Computed values

Compound & System & Method & Remark & Result \\
\hline
reaction Ru(acac)(CO)* → Ru(acac)* + CO* on Ru(10-15) & acac: acetylacetonate & r2SCAN+rVV10//rev-vdW-DF2 & the same calculation in rev-vdW-DF2 missed its lab check & reaction barrier measured from the adsorbed reactant 0.17 eV \\
the reaction Rh(acac)(cod)* → Rh(CH3C(O)CHC(CH2)O)(cod)* + H* on Rh(111) precovered with 3.8 NH per nm² & 1.57 nm² cell, acac: acetylacetonate, cod: 1,5-cyclooctadiene & r2SCAN+rVV10//rev-vdW-DF2 & the same calculation in rev-vdW-DF2 missed its lab check on clean surfaces' barriers; the barrier may be too high, as the path starts above the reactants' lowest state; the slab's lower magnetic state isn't used & reaction barrier measured from the adsorbed reactant 0.67 eV; ΔΔE_TS (covered − clean, each vs. gas phase) 1.07 eV \\
MoO$_{2}$(C$_{2}$H$_{5}$)Br* → MoO$_{2}$Br* + C$_{2}$H$_{5}$* on Mo(110) & - & optB88-vdW//rev-vdW-DF2 & the same calculation in rev-vdW-DF2 missed its lab check & reaction barrier measured from the adsorbed reactant 0.57 eV \\
reaction AlCpI* → Al(Cp)* + I* on Al/Co-terminated CoAl(110) & - & optB88-vdW//rev-vdW-DF2 & the same calculation in rev-vdW-DF2 missed its lab check; close to its periodic image, so may depend on the cell's size; an earlier saddle may be higher & reaction barrier measured from the adsorbed reactant 0.36 eV \\
elementary step CH$_{3}$C(O)CC(CH$_{2}$)O* + * → CH$_{3}$C(O)CC(CH)O* + H* on Ir(211) & - & optB88-vdW//rev-vdW-DF2 & the same calculation in rev-vdW-DF2 missed its lab check & reaction barrier measured from the adsorbed reactant 0.77 eV \\
hydrogen loss from adsorbed Si$_{2}$H$_{6}$ (Si$_{2}$H$_{6}$* → SiH$_{3}$SiH$_{2}$* + H*) on the Si/Ti-terminated C54-TiSi$_{2}$(131) slab with bulk axes a < b < c & - & r2SCAN+rVV10//rev-vdW-DF2 & the same calculation in rev-vdW-DF2 missed its lab check & reaction barrier measured from the adsorbed reactant 0.03 eV; transition-state energy relative to the gas-phase reactant -1.73 eV \\
the reaction Al(CH2CHCH2)(N(CH3)2)2* → Al(N(CH3)2)2* + CH2CHCH2* on Al/Rh-terminated RhAl(110) & - & RPBE//rev-vdW-DF2 & - & reaction barrier measured from the adsorbed reactant 0.66 eV; transition-state energy relative to the gas-phase reactant -0.41 eV \\
the reaction COOH* → CO2* + H* on Mo/N-terminated β-Mo2N(001) & - & r2SCAN+rVV10//rev-vdW-DF2 & the same calculation in rev-vdW-DF2 missed its lab check & reaction barrier measured from the adsorbed reactant 0.88 eV \\